HSE06 on r2SCAN geometries gives a Zn atom (neighbours O at 1.92, 2.13 and 2.14 Å; H at 1.64 Å; nearest metal In at 2.95 Å; 1.64 Å from the defect) at an O vacancy holding one H (charge +1; as H on metal; the missing O was bonded to 1 In, 1 Ga and 2 Zn; nearest metals Zn at 1.8 Å, In at 2.2 Å, Zn at 2.3 Å, Zn at 3.0 Å and Ga at 3.1 Å) in a-InGaZnO$_4$ model prepared by cooling at 3 K/ps (remark: such values missed their lab check; a learned potential made the glass) a nuclear quadrupole coupling constant C_Q of ⁶⁷Zn of -31.1 MHz and an asymmetry parameter of the nuclear quadrupole interaction of 0.18.